Calculated properties

## CsCl-type MnPd, substitutional Co impurity at the Pd site, on 1 of 16 sublattice sites
r2SCAN results
remark: doubtful
ΔE_sub: 1.3 eV

## ScZrRh2 (P4/mmm), substitutional Ti impurity at the Sc site, on 1 of 8 sublattice sites
PET-OMAD-S (machine-learned potential) results
ΔE_sub: 0.7 eV